Computed values

Ge7SiSn2 in Cm, no. 8, neutral Sn vacancy (next to 3 Ge and 1 Si), 30-atom cell by PBEsol -> D(E) averaged from about 0.4 eV below to about 0.4 eV above EF 0.242 states/eV per atom
Ba2HfO6Ta in P4/mmm, no. 123 by PBE -> D(E) averaged from about 0.4 eV below to about 0.4 eV above EF 0.192 states/eV per atom, G_VRH 91.63 GPa, aggregate Young's modulus Y (VRH) 232.7 GPa, second-order elastic constant C11 325.5 GPa, second-order elastic constant C12 86.59 GPa, second-order elastic constant C13 92.71 GPa